| Compound | Symmetry | Case | Method | Remark | Result |
|---|---|---|---|---|---|
| monoclinic Ca6Se5S | C2/m, #12 | (131) surface, Ca6Se5S-terminated, with Ca6Se5S beneath | r²SCAN+rVV10 | - | directionally averaged tensile surface stress 1.0 N/m |
| scheelite-type lanthanum orthoarsenate | - | N substitutional on O (NO), Δμ at the growth limit of lowest defect ΔHf | r²SCAN with HSE06 band edges | - | ΔEf(q = +3) with the Fermi energy at the VBM -1.86 eV; ΔEf(q = +2) with the Fermi energy at the VBM -0.60 eV; ΔEf(q = 0) with the Fermi energy at the VBM 3.44 eV; ΔEf(q = -1) with the Fermi energy at the VBM 6.21 eV |
| orthorhombic SnSCNF | Pnma, #62 | (010) surface, terminated by a half layer of SnSCNF, with SnSCNF beneath, from the bulk band edges | HSE06 hybrid DFT | - | E_vac − E_VBM 5.98 eV |
| tetragonal dicalcium manganate | I41/acd, #142 | (101) surface, O-terminated, with CaO and Mn beneath, from the bulk band edges | HSE06 hybrid DFT | - | E_vac − E_VBM 6.76 eV |
| triclinic SrNi2P2O8 | P-1, #2 | (010) surface, NiO-terminated, with O, O, P and O beneath, from the bulk band edges | r²SCAN+U | - | E_vac − E_CBM 3.21 eV |
| H-type La2Si2O7 | P-1 | interstitial H | r²SCAN with HSE06 band edges | - | (+1/-1) transition level above the valence band 4.21 eV; (+1/-1) transition level below the conduction band 2.63 eV |
| monoclinic silver tetrachloroaurate | C2/c, #15 | O substitutional on Cl (OCl), 8f site, fractional coordinates 0.12, 0.02, 0.41 | r²SCAN+rVV10 with HSE06 band edges | - | ZPL for capture of a valence-band hole (initial charge state -1) 1.57 eV; Franck-Condon shift dFC for capture of a hole by a center of charge -1 0.19 eV; average vibrational quantum for hole capture by a center of charge -1 23 meV; classical NMP hole-capture barrier (initial charge state -1) 2.57 eV; Eem (radiative h⁺ capture, initial charge -1) 1.38 eV; PL band width W(300 K) for hole capture by the -1 state 0.24 eV |
| SmFeSi | P4/nmm | (001) surface, ending in Sm over Si | r2SCAN meta-GGA | 4f moments left out | Fe magnetic moment (topmost sites, within atomic spheres) 2.28 μ_B |